DFT results

| crystal | symmetry | system | method | result |
|---|---|---|---|---|
| Sn2Zr2C | P-3m1 | - | DFT-r2SCAN | volume 20.2 Å³ per atom |
| Hf2Ta4C5 | C2 | dilute Cu solute | DFT-r2SCAN | solution energy of Cu 3.37 eV; enthalpy of dissolution per Cu atom at saturation 3.37 eV; Cu impurity relaxation volume Ω_rel -2.4 Å3; ΔH_sol(saturation) − ΔH_sol(elemental reference) 0.00 eV |
| Cd30SnSe21S11 | Cm | - | r2SCAN+rVV10 | volume 27.2 Å³ per atom |
| Ga4ZnCo2Ge | P-1 | (1-11) surface plane, spin-restricted | r2SCAN+rVV10 | E_surf 1.26 J/m2 |